First-principles data

r2SCAN gives tetragonal YFeIrGe2 (I-4m2, no. 119) a shortest Fe–Ge bond length of 2.44 Å, a shortest Ir–Ge bond length of 2.44 Å and a shortest Y–Ge bond length of 3.12 Å.